First-principles data

- Sr$_2$P (R$\bar{3}$m), (11$\bar{2}$0) facet, 4.5 Å thick: r2SCAN density of states within about 0.2 eV of the Fermi level 0.562 states/eV per atom
- Hf2TiSiO8 (I-4m2), In substituting for Si, 1 in 4: PET-OMat-S (machine-learned potential) substitution energy 6.2 eV